Simulation summary

When Mn2(SO4)3 (space group R-3, No. 148) is calculated with r²SCAN+U, the effective mass of conduction electrons within the a–b plane is 24 m_0 and the c-axis electron effective mass is 20 m_0.

We ran r²SCAN+rVV10 shifted to the HSE06 gap on Rb2SrCdP2 (space group Pmc2_1, No. 26) and found that its static refractive index n(0) is 2.75, its optical permittivity ε_opt is 7.55, its RI at 589 nm is 3.16, its long-wavelength birefringence is 0.068, its birefringence (λ = 589 nm) is 0.047 and its photon energy at which the direct absorption coefficient reaches 1 μm⁻¹ is 1.33 eV.